Computed values

crystal	system	functional	remark	+3/+2 thermodynamic transition level with respect to the VBM of bixbyite In2O3 [eV]	+2/-1 thermodynamic transition level with respect to the VBM of bixbyite In2O3 [eV]
an O vacancy with added N near the interface of amorphous Al2O3 on bixbyite In2O3(001)	0.1 Å into the amorphous Al2O3 from interface 1	HISS	one site in one model; includes a wider rearrangement of the stack; the same calculation in HSE06 missed its lab check	2.06	2.89